Computed values

MACE-MPA-0 (machine-learned potential) run on CaMnZnF6 in P312 finished: wavenumber of the lowest-lying optical phonon at the Brillouin zone centre (negative if imaginary) = 96.28 cm^-1
DFT-PBEsol run on tetragonal NbTa2Fe3 in P4/mmm, No. 123 finished: wavenumber of the lowest-lying optical phonon at the Brillouin zone centre (negative if imaginary) = 75.46 cm^-1
r²SCAN+D3(BJ) run on orthorhombic C14H8ClNO2 in P2_12_12_1, No. 19, under 1.5 GPa finished: wavenumber of the lowest-lying optical phonon at the Brillouin zone centre (negative if imaginary) = 26.84 cm^-1
DFT-PBEsol run on cubic Sc2GeS4 in Fd-3m, No. 227 finished: wavenumber of the lowest-lying optical phonon at the Brillouin zone centre (negative if imaginary) = 96.73 cm^-1
PET-OMat-S (machine-learned potential) run on hexagonal SrAuNi4 in P-6m2, No. 187 finished: wavenumber of the lowest-lying optical phonon at the Brillouin zone centre (negative if imaginary) = 71.00 cm^-1
PET-OMat-S (machine-learned potential) run on rhombohedral FeCu3Ni3 in R3m, No. 160 finished: wavenumber of the lowest-lying optical phonon at the Brillouin zone centre (negative if imaginary) = 54.10 cm^-1
DFT-r2SCAN run on orthorhombic Pd6AuCu2Sn3 in Pmmm, No. 47, ε_biax = -2.25% in the (010) plane, all other strains zero finished: wavenumber of the lowest-lying optical phonon at the Brillouin zone centre (negative if imaginary) = 62.06 cm^-1
SevenNet-0 (machine-learned potential) run on Hg3Zn3Se5Te in P3m1 finished: wavenumber of the lowest-lying optical phonon at the Brillouin zone centre (negative if imaginary) = 16.85 cm^-1
EAM (force field) run on monoclinic Co2Fe5Ni5 in C2/m, No. 12 (remark: doubtful: it relaxed to a cell whose proportions differ from the given one's by over 8%) finished: wavenumber of the lowest-lying optical phonon at the Brillouin zone centre (negative if imaginary) = 140.9 cm^-1
DFT-PBEsol run on monoclinic ScHOSe in P2_1/m, No. 11 finished: wavenumber of the lowest-lying optical phonon at the Brillouin zone centre (negative if imaginary) = 96.18 cm^-1, ⟨ε_∞⟩ = 7.265, long-wavelength refractive index n_∞ averaged over polarisation directions = 2.695
PET-MAD-S 1.6 (machine-learned potential) run on cubic Ca6Si2NF in Fm-3m, No. 225 finished: wavenumber of the lowest-lying optical phonon at the Brillouin zone centre (negative if imaginary) = -70.65 cm^-1
PET-OMat-S (machine-learned potential) run on orthorhombic BeHg4Se3S2 in Imm2, No. 44 finished: wavenumber of the lowest-lying optical phonon at the Brillouin zone centre (negative if imaginary) = 14.23 cm^-1